## Zr6CoNi (space group I4/mmm)
DFT (r2SCAN) results
cell volume per atom: 19.7 A^3/atom

## tetragonal K$_2$MgSnS$_4$ (space group I-4)
r²SCAN+rVV10 results
cell volume per atom: 27.3 A^3/atom